Simulation summary

rSCAN gives HfNiCuIn in F-43m a formation energy of -0.35 eV/atom.
PBEsol predicts that Sr4CdO5 in I4/mmm has a formation energy of -2.45 eV/atom.
HSE06 gives Nb6NiPt in Pm-3 a formation energy of -0.27 eV/atom.
HSE06 predicts that NiAu3 in I4/mmm (remark: doubtful: it includes the strain energy of another functional's geometry) has a formation energy of 0.13 eV/atom.
HSE06 gives Sc2Hf2O7 in C2/m a formation energy of -3.63 eV/atom.
r2SCAN+rVV10 predicts that SrPtGa2Si in I4mm (remark: doubtful: it includes the strain energy of another functional's geometry) has a formation energy of -0.74 eV/atom.
LAK predicts that Hf3P4 in I-43d (remark: doubtful: it includes the strain energy of another functional's geometry) has a formation energy of -0.99 eV/atom.
HSE06 predicts that AuMg4 in I4/mmm has a formation energy of -0.23 eV/atom.